PBEsol on r2SCAN+rVV10 geometries run on t-ZrO₂ (112) slab in vacuum (P42/nmc, 8 cation layers), indexed with a = 3.6 Å, b = 3.6 Å, c = 5.2 Å, coverage of 3 H₂O per 37 Å² on each surface (remark: not checked against measurements) finished: bulk energy of the parent phase with respect to monoclinic P21/c bulk = 78.7 meV per cation
one-shot HSE06 on r2SCAN+rVV10 orbitals and geometries run on t-HfO₂ (100) slab in vacuum (P42/nmc, 4 cation layers), Miller indices referred to a 3.6 × 3.6 × 5.2 Å cell, clean surface (remark: not checked against measurements) finished: bulk energy of the parent phase with respect to monoclinic P21/c bulk = 155.5 meV per cation